GFN1-xTB (tight binding) run on Be3CdSeTe3 [R3m] finished: Hill shear modulus = 36.40 GPa, E_VRH = 93.01 GPa, C11 = 123.9 GPa, C12 = 38.14 GPa, C13 = 38.15 GPa, C33 = 153.5 GPa